## Li6SrON2 (space group P-3m1)
DFT (r2SCAN) results
density: 2.83 g/cm³
cohesive energy: 3.27 eV/atom

## ZrBeZn (space group P63mc)
DFT (r2SCAN) results
density: 5.98 g/cm³
cohesive energy: 3.92 eV/atom
states at Fermi level: 0.24 per eV per atom

## hexagonal Ni3 Si2 Ti1 (space group P6/mmm, hexagonal)
DFT (r2SCAN) results
density: 6.31 g/cm³
cohesive energy: 5.22 eV/atom
states at Fermi level: 0.43 per eV per atom

## KB3O5 (space group C2/c)
r2SCAN+rVV10 results
density: 2.49 g/cm³
energy above competing phases: 33 meV/atom
cohesive energy: 6.38 eV/atom